First-principles data

We ran PET-MAD-S 1.6 (machine-learned potential) on ScY$_{4}$N$_{5}$ [I4/m] and found that its c$_{44}$ is 123.5 GPa, its ν (Hill average) is 0.178, its aggregate compressional wave velocity V$_{P}$ is 7.558 km/s, its speed of sound (shear waves, polycrystal) is 4.732 km/s and its Debye temperature (elastic) is 642.1 K.

When Al$_{2}$Ga$_{3}$P$_{3}$Se$_{3}$ [Pm] is calculated with PBEsol (remark: doubtful), the mean electronic dielectric constant ε$_{∞}$ is 8.614 and the long-wavelength index of refraction (isotropic average) is 2.935.

We ran PBEsol on ordered In$_{0.2}$Al$_{0.8}$Sb$_{0.2}$As$_{0.8}$ [Imm2] ((001) in-plane biaxial strain of +0.5%) and found that its lowest ω$_{opt}$(Γ) (< 0 if imaginary) is 50.29 1/cm.

When InAl$_{2}$NAs$_{2}$ [Imm2] (at the lattice parameters of InAl$_{2}$NP$_{2}$) is calculated with r²SCAN, the ⟨d$_{NN}$⟩ is 2.083 angstrom and the average distance from the As site to its 4 nearest neighbors is 2.428 angstrom.

When LaPt$_{4}$Al$_{3}$ [R$\bar{3}$m] (under biaxial strain of +2.25% in the (11$\bar{2}$0) plane, other dimensions fixed) is calculated with PBEsol (remark: without LO-TO splitting), the top zone-centre optical mode is 338 1/cm.

We ran SevenNet-l3i5 (machine-learned potential) on ZrPb$_{3}$O$_{8}$ [C222] and found that its mean atomic volume is 16 Å3/atom.

We ran PBEsol on Cs$_{2}$SrF$_{4}$ [I4/mmm] (under an applied pressure of 4 GPa) and found that its lowest ω$_{opt}$(Γ) (< 0 if imaginary) is 23.42 1/cm.

When Ag$_{2}$CdSiS$_{4}$ [I$\bar{4}$2m] is calculated with PET-OMat-S (machine-learned potential), the mean atomic volume is 23 Å3/atom.